Compound	Symmetry	Functional	Heat of formation [eV atom⁻¹]
Pb2SnZnS4	Pm	DFT-HSE06	-0.5
NiPd5C2	C2	MACE-MPA-0 (machine-learned potential)	0.2